DFT results

* amorphous In-Ga oxide (In:Ga = 1:5), O vacancy (charge +1; the missing O was bonded to 1 In and 2 Ga; nearest metals Ga at 1.6 Å, Ga at 1.7 Å, In at 2.6 Å, Ga at 3.3 Å and In at 3.7 Å): HSE06 hybrid DFT (remark: not checked against measurements; a learned potential made the glass) energy relative to the mean of the two neighbouring charge states (positive if this form is never stable) 1.54 eV
* a-InZnO (In:Zn = 1:2), interstitial H (charge 0; as H on metal; nearest metals Zn at 2.2 Å, In at 2.5 Å, In at 2.6 Å, In at 2.9 Å and Zn at 3.0 Å): HSE06 hybrid DFT (remark: not checked against measurements; a learned potential made the glass; the structure isn't a minimum in HSE06) energy relative to the mean of the two neighbouring charge states (positive if this form is never stable, counting only the hydride at -1) 2.05 eV
* low-density amorphous InGaZnO4 (5.24 g/cm³), O vacancy with one H 2.5 Å away (charge 0; as H on metal; the missing O was bonded to 1 Ga and 2 Zn; the metals nearest to the vacant site are Ga at 1.7 Å, Zn at 1.8 Å, Zn at 2.2 Å, Ga at 3.5 Å and Zn at 3.6 Å): HSE06 hybrid DFT (remark: not checked against measurements; a learned potential made the glass) energy relative to the mean of the two neighbouring charge states (positive if this form is never stable) 1.06 eV
* amorphous Ga-Zn oxide (Ga:Zn = 1:2), interstitial H (charge 0; as H on metal; nearest metals Zn at 1.9 Å, Zn at 1.9 Å, Zn at 2.8 Å, Ga at 2.9 Å and Ga at 3.4 Å): HSE06 hybrid DFT (remark: not checked against measurements; a learned potential made the glass; the structure isn't a minimum in HSE06) energy relative to the mean of the two neighbouring charge states (positive if this form is never stable, counting only the hydride at -1) 1.78 eV
* amorphous 2:1:1 indium-gallium-zinc oxide, O vacancy with one H 2.4 Å away (charge 0; as H on metal; the missing O was bonded to 1 In and 2 Ga; the metals nearest to the vacant site are In at 1.8 Å, In at 2.4 Å, Ga at 2.6 Å, Zn at 3.0 Å and Ga at 3.5 Å): HSE06 hybrid DFT (remark: not checked against measurements; a learned potential made the glass) energy relative to the mean of the two neighbouring charge states (positive if this form is never stable) 1.95 eV